Calculated properties

thermal ALD recipe for IrAl with IrF₆ dosed before Al(CH₃CH(CH₂)CH₃)3 on (110)-oriented, Al/Ir-terminated IrAl, doses: 10 Pa for 2 s then 100 Pa for 10 s, with 5 s purges by a mean-field microkinetic model on r2SCAN+rVV10//rev-vdW-DF2 (worse than guessing on published processes) (remark: this model missed its lab check; saturation is unsure, as dense layers rebuild the surface; no growth of IrAl, with solid C favoured; that may be false, as this functional puts deposition too far uphill) -> net Al growth per cycle (200 °C) 0.00 atoms/nm², net Ir growth per cycle (200 °C) 0.00 atoms/nm²
thermal ALD of NiAl on Al-terminated NiAl(100) from Ni(CH2CHCH2)Cp, then AlH(CH3)2, doses: 10 Pa for 2 s then 100 Pa for 10 s, with 5 s purges by a mean-field microkinetic model on r2SCAN+rVV10//rev-vdW-DF2 (worse than guessing on published processes) (remark: this model missed its lab check; growth from the precursor alone may be false; the precursor already loosens a ligand as it lands; the model has no sink for the precursor's carbon, so any that stays limits growth; saturation is unsure, as dense layers rebuild the surface; the cycles deposit an excess of the co-reactant's metal; the co-reactant alone keeps depositing its own metal) -> net Al growth per cycle (100 °C) 1.8 atoms/nm², net Ni growth per cycle (100 °C) 0.018 atoms/nm²
thermal ALD of Ni2Al3 on Al-terminated Ni2Al3(10-11) from Ni(iPr-amd)2, then Al(N(CH3)2)3, then H2, doses: 10 Pa for 2 s then 100 Pa for 10 s then 100 Pa for 10 s, with 5 s purges, iPr-amd: N,N'-diisopropylacetamidinate by a mean-field microkinetic model on optB88-vdW//rev-vdW-DF2 (worse than guessing on published processes) (remark: this model missed its lab check; the precursor already loosens a ligand as it lands; the model has no sink for the precursor's carbon, so any that stays limits growth; saturation is unsure, as dense layers rebuild the surface; no growth of Ni2Al3, with solid AlN favoured; that may be false, as this functional puts deposition too far uphill; not yet steady) -> net Al growth per cycle (200 °C) 0.00 atoms/nm², net Ni growth per cycle (200 °C) 0.032 atoms/nm²
thermal ALD of CuAl2 on Al/Cu-terminated θ-CuAl2(101) from [CuI]3, then AlH(CH3)2, doses: 10 Pa for 2 s then 100 Pa for 10 s, with 5 s purges by a mean-field microkinetic model on RPBE//rev-vdW-DF2 (worse than guessing on published processes) (remark: this model missed its lab check; growth may be false or begin too cold, as the functionals may put it too far downhill; growth from the precursor alone may be false; saturation is unsure, as dense layers rebuild the surface; unlimited, CVD-like growth from an endless supply of gas, off the film's composition; the amount may depend on the film's assumed reach; the co-reactant alone keeps depositing its own metal) -> net Al growth per cycle (200 °C) 560 atoms/nm², net Cu growth per cycle (200 °C) 82 atoms/nm², net Al growth per cycle (300 °C) 4700 atoms/nm², net Cu growth per cycle (300 °C) 89 atoms/nm², net Al growth per cycle (400 °C) 7900 atoms/nm², net Cu growth per cycle (400 °C) 100 atoms/nm²
thermal ALD of CuAl on Al/Cu-terminated η2-CuAl(001) (axes b < c < a) from Cu(P(CH3)3)Cp, then AlH(CH3)2, doses: 10 Pa for 2 s then 100 Pa for 10 s, with 5 s purges by a mean-field microkinetic model on r2SCAN+rVV10//rev-vdW-DF2 (worse than guessing on published processes) (remark: this model missed its lab check; the precursor already loosens a ligand as it lands; the model has no sink for the precursor's carbon, so any that stays limits growth; self-limited growth, off the film's composition) -> net Al growth per cycle (100 °C) 5.1 atoms/nm², net Cu growth per cycle (100 °C) 15 atoms/nm²
thermal ALD of CoAl on Al/Co-terminated CoAl(110) using CoH(PF₃)₄, AlI₃ and H₂ in sequence, doses: 10 Pa for 2 s then 100 Pa for 10 s then 100 Pa for 10 s, with 5 s purges by a mean-field microkinetic model on optB88-vdW//rev-vdW-DF2 (worse than guessing on published processes) (remark: this model missed its lab check; growth from the precursor alone may be false; no growth of CoAl, with solid Co2P favoured; that may be false, as this functional puts deposition too far uphill) -> net Al growth per cycle (200 °C) 0.00 atoms/nm², net Co growth per cycle (200 °C) 0.0081 atoms/nm²
thermal ALD of ZrAl3 on Al-terminated D023-ZrAl3(110) from Zr(N(CH3)2)3Cp, then Al(C2H5)3, doses: 10 Pa for 2 s then 100 Pa for 10 s, with 5 s purges by a mean-field microkinetic model on rev-vdW-DF2 (worse than guessing on published processes) (remark: this model missed its lab check; the model has no sink for the precursor's carbon, so any that stays limits growth; no growth of ZrAl3, with solid AlN favoured; that may be false, as this functional puts deposition too far uphill; not yet steady) -> net Al growth per cycle (300 °C) 0.089 atoms/nm², net Zr growth per cycle (300 °C) 0.00 atoms/nm²